zero-bias MIM junction of FE Hf0.5Zr0.5O2(001) (Pca2_1) with Pd(110) on both sides, 8 cation planes thick, ordered alloy, fcc Pd strained to fit the film, abrupt single-domain model, polarization counted from cubic fluorite, polarized from bottom to top, with one O moved from the film's outermost layer into the electrode at the bottom interface, one per 79 Å², neutral cell by r²SCAN+rVV10 (remark: not checked against measurements; an electrode reconstructed; the defect may be spread over several sites) -> number of electrons that the defect gives the bottom electrode's own atoms (Bader) -0.21, number of electrons that the defect gives the top electrode's own atoms (Bader) 0.13, Bader charge of the moved O -0.80 e, depth of the moved O past the electrode's first metal plane 1.05 Å